HSE06 on r2SCAN+rVV10 geometries gives non-polar orthorhombic Hf0.5Zr0.5O2 (space group Pbcn) doped with 6.25 cat.% Ce (coherent with the (001) plane of the polar phase at 0% biaxial strain, in its own most stable orientation, one SQS supercell (Hf15Zr15Ce2O64)) (remark: not checked against measurements) a theoretical band gap (counting any defect levels) of 4.11 eV.
DFT-PBEsol predicts that polar orthorhombic Hf0.5Zr0.5O2 (space group 29) with cation-site Ba at 6.25% and compensating O vacancies on 3.12% of the O sublattice ((111) film, biaxial strain ε = -2%, one quasi-random cation arrangement in a Hf15Zr15Ba2O62 cell) (remark: not checked against measurements) has a theoretical band gap (counting any defect levels) of 3.78 eV.
HSE06 on r2SCAN+rVV10 geometries predicts that B-doped rocksalt Al0.75Sc0.25N with 2.08% of the cation sites substituted (cell and ions relaxed to zero stress, single Al35Sc12BN48 SQS cell) (remark: this method missed its lab check) has a theoretical band gap (counting any defect levels) of 3.02 eV.
HSE06 on r2SCAN+rVV10 geometries predicts that wurtzite ZnO with Be on 8.33% of the cation sites ((0001) film at +1% biaxial strain, one quasi-random Zn44Be4O48 cell) (remark: this method missed its lab check) has a theoretical band gap (counting any defect levels) of 2.81 eV.
HSE06 on r2SCAN+rVV10 geometries gives polar orthorhombic ZrO2 (space group 29) with cation-site Y at 6.25% and compensating O vacancies on 1.56% of the O sublattice ((001) film, biaxial strain ε = 0%, one quasi-random cation arrangement in a Zr30Y2O63 cell) (remark: not checked against measurements) a theoretical band gap (counting any defect levels) of 4.84 eV.
HSE06 on r2SCAN+rVV10 geometries gives hexagonal wurtzite GaN containing scandium on 16.7% of cation sites, arranged as whole columns along [0001] (σ = 0, Ga40Sc8N48 cell, lowest unconstrained +P → −P path found for 48 f.u.) a theoretical band gap (at the transition state) of 3.27 eV.
r2SCAN+rVV10 gives HfO2:Ca (3.12 cat%) in the monoclinic P21/c phase with compensating V_O on 1.56% of sites (coherent with the (001) plane of the polar phase at 0% biaxial strain, in its own most stable orientation, one SQS supercell (Hf31CaO63)) (remark: not checked against measurements) a theoretical band gap (counting any defect levels) of 4.29 eV.
HSE06 on r2SCAN+rVV10 geometries predicts that tetragonal (P42/nmc) Hf0.5Zr0.5O2:Sc with Sc at a cation-site fraction of 6.25% and compensating V_O at an O-site fraction of 1.56% (coherent with the (111) plane of the polar phase at +2% biaxial strain, in its own most stable orientation, one SQS supercell (Hf15Zr15Sc2O63)) (remark: not checked against measurements; the tetragonal cell is distorted, and is tetragonal only on average) has a theoretical band gap (counting any defect levels) of 5.63 eV.
HSE06 on r2SCAN+rVV10 geometries predicts that P42/nmc tetragonal ZrO2 containing 37.5% tin on the metal sites (cell and ions relaxed to zero stress, single Zr20Sn12O64 SQS cell) (remark: not checked against measurements) has a theoretical band gap (counting any defect levels) of 4.94 eV.
HSE06 on r2SCAN+rVV10 geometries predicts that wurtzite Al0.67Sc0.33N co-doped with Zn (4.17% of cation sites) and Ti (4.17% of cation sites) (zero external stress, single Al28Sc16Ti2Zn2N48 SQS cell, lowest-lying free (unconstrained) switching path found, 48-f.u. cell) has a theoretical band gap (at the transition state) of 2.27 eV.
HSE06 on r2SCAN+rVV10 geometries gives monoclinic HfO2 (P21/c) (polar-phase (011) in-plane lattice, ε_∥ = -2%, this phase in its lowest-energy epitaxial orientation) (remark: not checked against measurements) a theoretical band gap of 5.92 eV.
HSE06 on r2SCAN+rVV10 geometries predicts that In/Nb co-substituted Pca2₁ HfO2 (In on 12.5% of cation sites, Nb on 12.5% of cation sites) (zero stress, single Hf24In4Nb4O64 SQS, homogeneous polarization switching via Pbcm, O ions crossing the cation planes) has a theoretical band gap (at the transition state) of 4.61 eV.
DD-PBE0 on r2SCAN+rVV10 geometries gives Sn-doped anatase TiO2 (1 Sn replacing Ti per 8 f.u.) ((101) epilayer with 0% biaxial strain, sp. gr. P-42m) (remark: not checked against measurements) a theoretical band gap of 3.64 eV.
HSE06 on r2SCAN+rVV10 geometries gives tetragonal (P42/nmc) ZrO2:Mg with Mg at a cation-site fraction of 3.12% and compensating V_O at an O-site fraction of 1.56% (coherent with the (111) plane of the polar phase at +2% biaxial strain, in its own most stable orientation, one SQS supercell (Zr31MgO63)) (remark: not checked against measurements; the tetragonal cell is distorted, and is tetragonal only on average) a theoretical band gap (counting any defect levels) of 5.54 eV.
r2SCAN+rVV10 predicts that (Zn, Zr)-codoped GaN in the rocksalt structure (16.7% and 16.7% of cation sites, respectively) (cell and ions relaxed to zero stress, single Ga32Zn8Zr8N48 SQS cell) (remark: the same calculation in HSE06 missed its lab check) has a theoretical band gap (counting any defect levels) of 1.89 eV.
HSE06 on r2SCAN+rVV10 geometries gives wurtzite GaN alloyed with Lu at 8.33% of the cation sites (zero external stress, single Ga44Lu4N48 SQS cell, lowest-lying free (unconstrained) switching path found, 48-f.u. cell) a theoretical band gap (at the transition state) of 3.04 eV.